{"formula": "Fe5Pt3", "sg": "P4/mmm", "xc": "r²SCAN", "remark": "the magnetic order is undecided", "total magnetic moment per atom [μ_B/atom]": 2.04}